DFT results

[HSE06] Ge2Ga2S5 (No. 164), -2.4% equibiaxial strain in (0001): density of states within about 0.2 eV of the Fermi level = 0.089 states/eV per atom
[HSE06] Pd2NiSn4 (R-3m), +4.5% uniaxial strain along [1-100], other dimensions held: density of states within about 0.2 eV of the Fermi level = 0.310 states/eV per atom, energy relative to the unstrained cell = 17.02 meV/atom, uniaxial stress, positive in tension = 5.728 GPa
[r2SCAN] PtFeSi (No. 194), using the FeNiSi cell parameters: density of states within about 0.2 eV of the Fermi level = 0.566 states/eV per atom, spin polarisation near the Fermi level = -58.36 %, largest spin moment on one atom = 2.485 μB
[r2SCAN] In3Te2 (No. 166), at p = 1 GPa: density of states within about 0.2 eV of the Fermi level = 0.309 states/eV per atom
[LDA] IrRu5Nb2 (No. 47): density of states within about 0.2 eV of the Fermi level = 1.062 states/eV per atom
[r2SCAN] URb2Br6 (No. 225) (remark: doubtful): density of states within about 0.2 eV of the Fermi level = 0.935 states/eV per atom, spin polarisation near the Fermi level = 100 %
[MN15-L] face-centered cubic platinum, -1.2% [001] uniaxial strain: density of states within about 0.2 eV of the Fermi level = 1.732 states/eV per atom, mean Fermi velocity = 4.218 10⁵ m/s
[HSE06] CuAu I, -4.5% biaxial strain parallel to (100), zero out-of-plane strain: density of states within about 0.2 eV of the Fermi level = 0.201 states/eV per atom, mean Fermi velocity = 12.77 10⁵ m/s, energy relative to the unstrained cell = 71.44 meV/atom, mean in-plane stress, positive in tension = -19.29 GPa
[PBEsol] permingeatite (Cu3SbSe4), -2.25% equibiaxial strain in (110): density of states within about 0.2 eV of the Fermi level = 0.330 states/eV per atom, energy relative to the unstrained cell = 7.002 meV/atom, mean in-plane stress, positive in tension = -2.117 GPa
[PBEsol] V2MnGa (Ama2): density of states within about 0.2 eV of the Fermi level = 0.791 states/eV per atom
[WC] rock-salt scandium monophosphide (No. 225): density of states within about 0.2 eV of the Fermi level = 0.132 states/eV per atom
[r2SCAN] Pd2Ge (No. 129), -2.4% equibiaxial strain in (001): density of states within about 0.2 eV of the Fermi level = 0.165 states/eV per atom, energy relative to the unstrained cell = 14.75 meV/atom, mean in-plane stress, positive in tension = -6.628 GPa